DFT results

## La2Rh3IrGe4 (P-4m2)
DFT (r2SCAN) results
interband ε2 (3 eV): 12
interband ε2 (5 eV): 9.1

## CsLiBr2 (P4/nmm)
DFT (r2SCAN) results
r2SCAN gap without the coupling: 5.10 eV

## FeAlW2O8 (P-1)
r²SCAN+U results
calculated least direct gap slope with log volume: -0.84 eV
log moment slope with log volume: 0.21
hydrostatic bulk modulus: 223 GPa

## CaLu2O4 (Cmcm)
DFT (r2SCAN) results
gap slope with pressure: -24.3 meV/GPa
calculated gap slope with log volume: 3.45 eV
calculated least direct gap slope with log volume: 3.13 eV
hydrostatic bulk modulus: 142 GPa

## Ba5Bi2OTe (P4/mmm)
r²SCAN+rVV10 results
distance to the next valence band: 0.00 eV

## C10H13NO3 (P-1)
hybrid DFT (HSE06) results
calculated least direct gap: 3.36 eV
calculated band gap with spin-orbit coupling: 3.28 eV

## CsRe(CN)3 (Fm-3m)
DFT (r2SCAN) results
formation energy: -0.21 eV/atom

## Ba2GaAsN (P21/m)
r²SCAN+rVV10 results
reflectance (450 nm): 29 %
reflectance (550 nm): 27 %
reflectance (633 nm): 26 %
reflectance (650 nm): 26 %